Simulation summary

We ran RPBE//rev-vdW-DF2 on the reaction CHNH2* → CNH2* + H* on Mo/N-terminated β-Mo2N(001) and found that its reaction barrier measured from the adsorbed reactant is 0.24 eV.
We ran r2SCAN+rVV10//rev-vdW-DF2 on the reaction Ni(acac)2* → Ni(CH3C(O)CC(CH3)O)(acac)* + H* on Al/Ni-terminated NiAl(110) precovered with 21.9 Ni per nm² (1.64 nm² cell, acac: acetylacetonate) (remark: the same calculation in rev-vdW-DF2 missed its lab check on clean surfaces' barriers; may include the slab's own magnetism; the program warned about an electronic state; the surface itself rearranges) and found that its reaction barrier measured from the adsorbed reactant is 1.01 eV.
We ran RPBE//rev-vdW-DF2 on the reaction CCHCC* → CHC* + C2* on W(110) and found that its reaction barrier measured from the adsorbed reactant is 0.33 eV.
When AlH$_{3}$Cl* dissociation to AlH$_{2}$Cl* + H* on the Al$_{3}$Sc(111) surface exposing both Al and Sc is calculated with RPBE//rev-vdW-DF2 (remark: the saddle has no imaginary mode on a rigid slab; the saddle is mainly another motion than the bond's breaking; the top lies below the separated reactants or products), the reaction barrier measured from the adsorbed reactant is -0.08 eV.
We ran RPBE//rev-vdW-DF2 on SiH$_{3}$OC(CF$_{3}$)(CHC(CF$_{3}$)(O))* → SiH$_{2}$OC(CF$_{3}$)(CHC(CF$_{3}$)(O))* + H* on Ir(211) (remark: it probably has a faster way to split; the saddle is mainly another motion than the bond's breaking) and found that its reaction barrier measured from the adsorbed reactant is 0.01 eV and its E$_{TS}$ − E(gas-phase reactant) is -0.75 eV.
We ran optB88-vdW//rev-vdW-DF2 on *NHNH → *NHN + *H over Rh(111) (remark: the same calculation in rev-vdW-DF2 missed its lab check) and found that its reaction barrier measured from the adsorbed reactant is 0.89 eV and its E$_{TS}$ − E(gas-phase reactant) is -1.05 eV.
When the fragmentation of adsorbed CoH(PF$_{3}$)$_{4}$ into CoH(PF$_{3}$)$_{3}$ and PF$_{3}$ adspecies on Si-terminated CoSi$_{2}$(111) is calculated with optB88-vdW//rev-vdW-DF2 (remark: the same calculation in rev-vdW-DF2 missed its lab check), the reaction barrier measured from the adsorbed reactant is 1.55 eV and the E$_{TS}$ − E(gas-phase reactant) is 0.80 eV.
When MoCl$_{4}$* dissociation to MoCl$_{3}$* + Cl* on Zn/Mo(110) with 14.3 Zn atoms/nm² (1.12 nm² surface supercell) is calculated with RPBE//rev-vdW-DF2, the reaction barrier measured from the adsorbed reactant is 0.61 eV, the E$_{TS}$ − E(gas-phase reactant) is 0.03 eV and the change in apparent activation energy relative to the clean surface, both measured from the gas phase is 3.46 eV.
We ran RPBE//rev-vdW-DF2 on the reaction Ta(N(CH3)2)5(NH)* → Ta(N(CH3)2)4(NH)* + N(CH3)2* on N-terminated ε-TaN(10-11) and found that its reaction barrier measured from the adsorbed reactant is 0.67 eV.
When the reaction cyclo[C(CH2CH3)CH2CH2CHCH]* → EtCpH* + H* on Si-terminated NiSi2(111) (EtCpH: 1-ethylcyclopentadiene) is calculated with RPBE//rev-vdW-DF2 (remark: the barrier may be too low, as DFT didn't follow the whole path), the reaction barrier measured from the adsorbed reactant is 1.36 eV.
When *Al(C$_{2}$H$_{5}$) → *Al + *C$_{2}$H$_{5}$ on RhAl(110), Al/Rh-terminated is calculated with RPBE//rev-vdW-DF2, the reaction barrier measured from the adsorbed reactant is 1.83 eV.
When Nb(CH$_{3}$)$_{2}$(a) → Nb(CH$_{2}$)(CH$_{3}$)(a) + H(a) on the Si-terminated (10-12) face of NbSi$_{2}$ is calculated with rev-vdW-DF2 (remark: this method missed its lab check; a bond is so stretched that an adsorbate may be little more than its pieces), the reaction barrier measured from the adsorbed reactant is 0.85 eV.
When the reaction SiH2Cl2* → SiHCl2* + H* on Ni/Si-terminated NiSi(111) precovered with 2.6 Si per nm² (1.16 nm² cell) is calculated with rev-vdW-DF2 (remark: this method missed its lab check on clean surfaces' barriers), the reaction barrier measured from the adsorbed reactant is 0.30 eV, the reverse E$_{a}$ relative to isolated adsorbed products is 0.99 eV and the E$_{TS}$ − E(gas-phase reactant) is -0.10 eV.
When *AlF$_{3}$ → *AlF$_{2}$ + *F over Ru(0001) is calculated with r2SCAN+rVV10//rev-vdW-DF2 (remark: the same calculation in rev-vdW-DF2 missed its lab check), the reaction barrier measured from the adsorbed reactant is 1.06 eV and the E$_{TS}$ − E(gas-phase reactant) is -0.92 eV.
When the reaction CH2OH* → CH2* + OH* on Sc/Si-terminated ScSi(010) (axes c < a < b) is calculated with RPBE//rev-vdW-DF2, the reaction barrier measured from the adsorbed reactant is 0.63 eV.
When the reaction CHNH* → CH* + NH* on Si/Ti-terminated C54-TiSi2(131) (axes a < b < c) is calculated with RPBE//rev-vdW-DF2, the reaction barrier measured from the adsorbed reactant is 1.28 eV.